First-principles data

| Formula | Space group | System | Theory | Remark | Result |
|---|---|---|---|---|---|
| Si$_{0.5}$Ge$_{0.5}$(100)(2×1) surface with one chlorine atom bonded to each end of every dimer | - | C atom (in C2H5; bonded to 2 H and C, and to Ge of the surface) of reacted GaEt3 (split into C4H10ClGa (with Cl from the slab, on Cl) and C2H5 (on Ge)), coverage 0.82 per nm² | HSE06 ΔSCF on r2SCAN+rVV10 geometries | not checked against measurements; one random arrangement of the alloy; other products may be lower | core-level C 1s binding-energy shift (relative to C bonded to 2 H, C and Ga in gaseous GaEt3) 0.01 eV |
| 2H-molybdenum disulfide | - | complex of P on the S site and C on the S site, 2H polytype, at the measured lattice, charge -1, atom: C with 3 Mo at 2.01 Å and 1 P at 2.10 Å, part of the defect | r2SCAN ΔSCF | such values missed their lab check | core-level C 1s binding-energy shift (relative to C on S's site at charge -2) 1.82 eV; initial-state part of the C 1s shift (relative to C on S's site at charge -2) 1.45 eV; final-state (screening) part of the C 1s shift (relative to C on S's site at charge -2) 0.37 eV |
| Ru(0001) with one hcp-bound O atom per four top-layer Ru atoms (2×2 periodicity) | - | C atom (in C12H9Co2O6; bonded to C and 2 Co, and to 2 Ru of the surface) of reacted dicobalt hexacarbonyl tert-butylacetylene (split into C12H9Co2O6 (on O and Ru) and H (on Ru)), coverage 0.57 per nm² | RPBE ΔSCF on r2SCAN+rVV10 geometries | not checked against measurements; other products may be lower | core-level C 1s binding-energy shift (relative to C bonded to H, C and 2 Co in gaseous CCTBA, after adding the adsorbate-free surface's work function) -1.08 eV |
| 4H-SiC | P63mc | Ga on Si's site next to S on C's site, 4H polytype, charge +1, on the Si site with 4 C at 1.89 to 1.90 Å and the C site with 4 Si at 1.89 Å, atom: C with 3 Si at 1.85 to 1.86 Å and 1 Ga at 1.95 Å, 1.9 Å from the defect | PBEsol ΔSCF on r2SCAN geometries | such values missed their lab check | core-level C 1s binding-energy shift (relative to the same site in the perfect crystal) -0.01 eV; core-level C 1s binding-energy shift (relative to the mean over C's sites in the perfect crystal) 0.02 eV |
| HfO$_{2}$ (amorphous, 6.7 surface OH per nm²) | - | C atom (bonded to 3 H and N; one of 4 alike) of intact adsorbed SiH2(NMe2)2, coverage 0.84 per nm² | r2SCAN ΔSCF on r2SCAN+rVV10 geometries | not checked against measurements; one small patch, and a learned potential made the glass | core-level C 1s binding-energy shift (relative to C bonded to 3 H and N in gaseous SiH2(NMe2)2) -1.12 eV; initial-state part of the C 1s shift (relative to C bonded to 3 H and N in gaseous SiH2(NMe2)2) 0.17 eV; final-state (screening) part of the C 1s shift (relative to C bonded to 3 H and N in gaseous SiH2(NMe2)2) -1.29 eV |
| bare Co(0001) slab | - | C atom (in C6H6N; bonded to H and 2 C; one of 2 alike) of the adsorbed product of the step aniline → NHPh* + H* (aniline dissociates at a bond to H), coverage 1.19 per nm² | PBEsol ΔSCF on r2SCAN+rVV10 geometries | not checked against measurements; the product may have lower forms | core-level C 1s binding-energy shift (relative to C bonded to H and 2 C in gaseous aniline, C-C 1.39 to 1.40 Å, after adding the adsorbate-free surface's work function) -0.19 eV |
| CoSi$_{2}$(111) without adsorbates, its outer trilayer consisting of one Co plane between two Si planes | - | C atom (in C8H21N2Si; bonded to N and 3 C; C-N 1.48 Å, C-C 1.52 to 1.53 Å) of reacted SiH2(NHtBu)2 (split into C8H21N2Si (on Co and Si) and H (on Co and Si)), coverage 0.91 per nm² | PBEsol ΔSCF on r2SCAN+rVV10 geometries | not checked against measurements; other products may be lower; the hole is probably overscreened in this small cell; a charge-transfer final state, so the main line may lie higher | core-level C 1s binding-energy shift (relative to C bonded to N and 3 C in gaseous SiH2(NHtBu)2, after adding the adsorbate-free surface's work function) -0.05 eV |
| clean α-Al$_{2}$O$_{3}$(0001) | - | C atom (bonded to H, 2 C and Ru; one of 8 alike) of intact adsorbed Ru(EtCp)2, coverage 0.73 per nm² | PBEsol ΔSCF on r2SCAN+rVV10 geometries | not checked against measurements | core-level C 1s binding-energy shift (relative to C bonded to H, 2 C and Ru in gaseous Ru(EtCp)2, a mean over 8 such atoms) 0.29 eV |
| wurtzite ZnO(10$\bar{1}$0) bearing 11.9 F per nm² after fluorination | - | C atom (bonded to O and 2 C; one of 2 alike) of intact adsorbed hexafluoroacetylacetone (enol), coverage 0.75 per nm² | HSE06 ΔSCF on r2SCAN+rVV10 geometries | not checked against measurements; the surface is metastable, as it has a lower form; at best metastable, as a reacted form is lower; a bond of the surface opens; less sure, as electrons probably drifted into a level that the hole pulls down | core-level C 1s binding-energy shift (relative to C bonded to O and 2 C in gaseous Hhfac, a mean over 2 such atoms) 0.22 eV |
| TiO$_{2}$(001) (anatase, hydroxylated, terminal OH at 4.7 nm⁻²) | - | C atom (in C8H20N2Ti; bonded to 2 H, N and C; one of 4 alike) of the adsorbed product of the step O-H* + O-Ti(NEt2)3* → (O)2Ti(NEt2)2* + HNEt2 (earlier: Ti(NEt2)4 binds at O-H and loses NEt2 as HNEt2), coverage 0.78 per nm² | HSE06 ΔSCF on r2SCAN+rVV10 geometries | not checked against measurements; the real surface's full reconstruction is left out; the product may have lower forms | core-level C 1s binding-energy shift (relative to C bonded to 2 H, N and C in gaseous Ti(NEt2)4) 0.33 eV |
| clean (001) face of TiSi$_{2}$ in the C54 structure | - | C atom (bonded to O and Co; one of 2 alike) of intact adsorbed dicobalt hexacarbonyl tert-butylacetylene, coverage 0.64 per nm² | r2SCAN ΔSCF on r2SCAN+rVV10 geometries | not checked against measurements; the thin slab distorts; the surface is metastable, as it has a lower form; partly dissociated, with a bond stretched by over 18% | core-level C 1s binding-energy shift (relative to C bonded to O and Co in gaseous CCTBA, a mean over 6 such atoms, after adding the adsorbate-free surface's work function) -3.30 eV; initial-state part of the C 1s shift (relative to C bonded to O and Co in gaseous CCTBA, a mean over 6 such atoms, after adding the adsorbate-free surface's work function) -0.97 eV; final-state (screening) part of the C 1s shift (relative to C bonded to O and Co in gaseous CCTBA, a mean over 6 such atoms, after adding the adsorbate-free surface's work function) -2.33 eV |
| pristine β-Si$_{3}$N$_{4}$(0001) | - | C atom (in C5HF6O2; bonded to 3 F and C; one of 2 alike) of reacted hexafluoroacetylacetone (enol) (split into C5HF6O2 (on N and Si) and H (on N)), coverage 0.67 per nm² | HSE06 ΔSCF on r2SCAN+rVV10 geometries | not checked against measurements; the surface is metastable, as it has a lower form; other products may be lower | core-level C 1s binding-energy shift (relative to C bonded to 3 F and C in gaseous Hhfac, a mean over 2 such atoms) -1.84 eV |